With HSE06, we obtain for germanium substituting for arsenic in As2Se3 (C2/m) (4i position, fractional coordinates 0.3, 0, 0.86) (remark: further charges may be stable) a transition level above valence band (+1/-1) of 0.53 eV and a transition level below conduction band (+1/-1) of 0.47 eV.